* La4Rh7Bi6 (Im-3m): r2SCAN bare Drude plasma energy 2.38 eV, lowest plasmon frequency 13.74 eV, solar absorptance of an opaque sample 47 %, visible transmittance T_vis at a film thickness of 10 nm 31 %, avg. Im ε_inter for λ from 800 to 2500 nm 37
* Zn5Al (Amm2): r2SCAN (remark: metallic, and in good metals electrons carry most of the heat) bulk-to-shear modulus ratio 4.24, P-wave velocity V_P 3.87 km s⁻¹, shear sound velocity 1.64 km s⁻¹, Debye velocity 1.85 km s⁻¹, Θ_D 224 K, amorphous limit of the lattice thermal conductivity 0.66 W m-1 K-1
* Rb3MnCl7 (P4/mbm): r2SCAN+U+rVV10 shifted to the HSE06 gap long-wavelength limit of the optical refractive index n_∞ 1.92, electronic part of the relative permittivity (ε_el) 3.68, real refractive index (589 nm) 2.17, optical anisotropy Δn in the long-wavelength limit 0.021, Δn at 589 nm 0.209, photon energy at which the direct absorption coefficient reaches 1 μm⁻¹ 1.90 eV
* MgNiPtIn (F-43m): r2SCAN ΔE_f -0.47 eV atom⁻¹
* Gd3BiO4I4 (Amm2): r2SCAN+rVV10 V/N 24.2 Å3/atom
* Ba5Al (C2/m): r2SCAN Drude plasma frequency 2.01 eV, root mean square (RMS) electron velocity on the Fermi surface 3.19 ×10⁵ m/s, electrical resistivity times electron MFP 40.6 ×10⁻¹⁶ Ω m², ħω_p,min 1.52 eV, Drude plasma energy (maximum over directions) 2.54 eV, figure of merit ρλ along the optimal transport axis 26.5 ×10⁻¹⁶ Ω m²
* C4H6O4 (P2_1/c): r2SCAN+rVV10 average volume of carbon atoms by Bader partitioning 6.4 Å3, average volume of hydrogen atoms by Bader partitioning 4.2 Å3, average volume of oxygen atoms by Bader partitioning 15.5 Å3
* BaCuAgSn2 (I-4m2): r2SCAN Re(ε) at 633 nm 1.8, imaginary permittivity ε″ at 633 nm 14